| crystal | symmetry | system | theory | result |
|---|---|---|---|---|
| ordered TiSe₀.₇₅S₀.₂₅ | C2, monoclinic | on the lattice of Zr4Se3S | PBEsol | bulk modulus 57 GPa |
| RuCo2Ni2Si10 | R3m | +2.4% uniaxial strain along [0001], other dimensions held | r2SCAN | mean distance to the nearest neighbour 2.323 Å; shortest distance from Ru to its first shell of neighbours 2.412 Å; longest distance from Ru to its first shell of neighbours 2.588 Å |